Formula	Space group	Case	Functional	Remark	Result
monoclinic SrGa2As2	P2/m, No. 10	(210) surface plane	the study of adsorption in HSE06+D4 (starting from r2SCAN's structures)	-	O* adsorption energy ΔE_ads (hybrid DFT, HSE06+D4) -0.21 eV; S* adsorption energy ΔE_ads (hybrid DFT, HSE06+D4) -0.77 eV; E_ads(O) − E_ads(S) (HSE06+D4) 0.556 eV
Na2Cu(C3H2O3N3)4·6H2O	P-1	-	HSE06	-	calculated energy gap 4.21 eV
NaSiP	P63mc	-	r2SCAN+rVV10	-	mass per unit volume 2.24 g/cm^3; ΔE vs. competing phases 90 meV atom⁻¹; E_coh per atom 3.52 eV atom⁻¹
hexagonal Ba4Nb2O9	P63/m, No. 176	(10-10) surface plane	r²SCAN	-	surface energy γ 0.84 J m-2
orthorhombic CaAg2Te2	Pnma, No. 62	-	HSE06	-	calculated energy gap 1.41 eV
ZrFe3Ge2	Pmmn	-	r²SCAN	-	V/N 14.7 Å³ per atom
triclinic Zn6VO4(PO4)3	P1, No. 1	(011) surface plane	r²SCAN	-	surface energy γ 0.64 J m-2
tetragonal SrLa2Se4	I-42d, No. 122	-	HSE06	-	calculated energy gap 2.65 eV
perfluoropentacene (tetradecafluoropentacene)	-	-	r2SCAN+rVV10	-	E_form -0.69 eV atom⁻¹
tetragonal LiPbInO4	P4322, No. 95	-	r2SCAN+rVV10	-	V/N 13.4 Å³ per atom
NaNd3MnTi3O12	P1	-	r2SCAN+U	4f moments left out	net spin moment 0.00 μB/atom
hexagonal SrLaNi8B2	P6/mmm, No. 191	(0001) surface plane, non-spin-polarized	r²SCAN	-	surface energy γ 1.83 J m-2
monoclinic Ag2CdSiTe2S2	C2, No. 5	(100) surface plane	r2SCAN+rVV10	may be polar	surface energy γ 0.89 J m-2
hexagonal CaLaAl	P63/mmc, No. 194	(0001) surface plane	r²SCAN	-	surface energy γ 0.88 J m-2
trigonal Nb3Se2	P-3m1, No. 164	-	rev-vdW-DF2	-	V/N 20.3 Å³ per atom
cubic Zr3Cu2Zn	Fd-3m, No. 227	(111) surface plane	r²SCAN	-	surface energy γ 1.82 J m-2